Computed values

Formula, System, Functional, Remark, "log₁₀ of the uptake selectivity ratio, oxidized Co over SiO2, at 250 °C"
wurtzite CoO(0001) with 5.7 bridging OH per nm² (a model of cobalt's native oxide) versus amorphous SiO2 with 4.1 OH per nm², "initial uptake of MoCl5 after the inhibitor acetylacetone (enol) (100 Pa; a layer with a one-molecule gap in each cell wherever it stays), precursor at 10 Pa", transition-state theory on rev-vdW-DF2//r2SCAN+rVV10 (no better than guessing on published processes), "this method missed its lab check on sticking probabilities; first steps on ideal surfaces, not a film's selectivity; one patch of a glass that a learned potential made; the slab has a lower form; this approach missed its lab check on selectivity; this method nearly closes the oxide's gap; uptake on SiO2 may be too low; uptake on oxidised Co may be too high", 2.0